DFT-r2SCAN run on TiMgTeO6 [#163] finished: formation energy per atom = -2.3 eV per atom
DFT-r2SCAN run on intermetallic Ti2NbAl3 [#65] finished: formation energy per atom = -0.4 eV per atom
r²SCAN+rVV10 run on lead tin telluride (Pb3SnTe4) [#221] finished: formation energy per atom = -0.4 eV per atom
DFT-r2SCAN run on RhPd4Ga2Al4 [P-3m1] finished: formation energy per atom = -0.8 eV per atom
DFT-PBEsol run on barium hafnium oxide (Ba4HfO6) [#167] finished: formation energy per atom = -2.9 eV per atom
r²SCAN+U run on lithium nickel molybdenum oxide (Li2Ni2Mo3O12) [#2] finished: formation energy per atom = -1.9 eV per atom
DFT-r2SCAN run on intermetallic CaCu11 [#141] finished: formation energy per atom = 0.0 eV per atom
DFT-r2SCAN run on platinum titanium oxide (PtTi9O20) [#82] finished: formation energy per atom = -3.0 eV per atom
DFT-HSE06 run on PbAl7Ga7BeAs16 [#5] finished: formation energy per atom = -0.5 eV per atom
DFT-r2SCAN run on Na14Cd3Sb4O20 [P1] finished: formation energy per atom = -1.7 eV per atom
DFT-r2SCAN run on Si39C41 [P1] finished: formation energy per atom = -0.3 eV per atom
DFT-r2SCAN run on strontium copper silicide (SrCuSi) [#198] finished: formation energy per atom = -0.4 eV per atom